[DFT-r2SCAN] L10 FePd in P4/mmm, dilute Mn solute (remark: it replaces Fe): heat of solution at saturation = 0.39 eV, change of volume = 2.7 Å³ per solute atom, solute moment = 4.0 μB
[r²SCAN+rVV10 with HSE06 band edges] BiScS3 in #11, Pb_{Bi}, in the growth that favours it most (remark: further charges may be stable): formation energy with Fermi level in mid gap = 0.22 eV
[DFT-HSE06] α-Y2TiO5, N_{O}, site 4c at 0.27 0.25 0.38 (remark: further charges may be stable): transition level above valence band (+3/+2) = 1.33 eV, transition level below conduction band (+3/+2) = 3.86 eV, transition level above valence band (+2/+1) = 1.70 eV, transition level below conduction band (+2/+1) = 3.48 eV, transition level above valence band (+1/0) = 1.92 eV, transition level below conduction band (+1/0) = 3.27 eV
[r²SCAN with HSE06 band edges] double perovskite Ca3TeO6, O_{i}: unpaired electrons (charge +2) = 0.00, unpaired electrons (charge +1) = 1, unpaired electrons (charge 0) = 0.00, unpaired electrons (charge -2) = 0.00